According to r²SCAN+rVV10 with HSE06 band edges, the MgO(100) [Fm$\bar{3}$m]/Li$_{3}$NbO$_{4}$(100) [I$\bar{4}$3m] interface has a valence band offset E$_{v}$(film) − E$_{v}$(substrate) of 0.71 eV and a conduction band offset E$_{c}$(film) − E$_{c}$(substrate) of 1.92 eV.
According to r²SCAN+rVV10 with HSE06 band edges, the MoS$_{2}$(0001) [P6$_{3}$/mmc]/GeS(100) [Pnma] interface has a valence band offset E$_{v}$(film) − E$_{v}$(substrate) of -0.54 eV and a conduction band offset E$_{c}$(film) − E$_{c}$(substrate) of -0.78 eV.
At the r²SCAN+rVV10 with HSE06 band edges level, the AlInAs$_{2}$(001) [P$\bar{4}$m2] [zincblende (100)]/NdS$_{2}$(100) [P2$_{1}$/c] interface (remark: 4f levels left out) shows a valence band offset E$_{v}$(film) − E$_{v}$(substrate) of 1.02 eV and a conduction band offset E$_{c}$(film) − E$_{c}$(substrate) of 1.40 eV.
According to r²SCAN+rVV10 with HSE06 band edges, the ZnSnP$_{2}$(110) [I$\bar{4}$2d]/BaTiO$_{3}$(010) [Amm2] interface has a valence band offset E$_{v}$(film) − E$_{v}$(substrate) of 3.20 eV and a conduction band offset E$_{c}$(film) − E$_{c}$(substrate) of 1.41 eV.